First-principles data

We ran r2SCAN+rVV10 on the calcium arsenide Ca3As2 (No. 115) and found that its V/N is 27.8 Å^3/atom. When LiFeO2 (P-6m2) is calculated with r2SCAN+U, the V/N is 10.0 Å^3/atom. We ran r2SCAN meta-GGA on the La-Gd-Ni compound LaGdNi2 (No. 38) and found that its shear modulus is 18 GPa and its Young's modulus E is 49 GPa. We ran DFT (PBE) on EuOCl (Pmmn) and found that its maximum local moment m_max is 6.01 μ_B, its magnetic polarization J is 0.91 T, its magnitude of the spin polarisation P at the Fermi energy is 100 % and its energetic preference for ferromagnetism over the lowest-lying alternative ordering is 0.0 meV per magnetic atom. When K2NiF4-type Sr2CoO4 is calculated with DFT (PBEsol), the density is 5.72 g/cm^3 and the D(E_F) is 0.48 per eV per atom. We ran r2SCANh on the sodium iridium sulfide NaIrS2 (No. 166) and found that its enthalpy of formation is -0.91 eV/atom. We ran r2SCAN+U on Rb4TiRuO6 (Amm2) and found that its density is 4.56 g/cm^3 and its E_compound − E_competing phases is 37 meV per atom. When the Sr-Pd-Sn compound SrPdSn (No. 62) is calculated with DFT (PBE), the density is 6.84 g/cm^3, the E_compound − E_competing phases is -78 meV per atom, the E_coh is 3.58 eV/atom and the D(E_F) is 0.43 per eV per atom.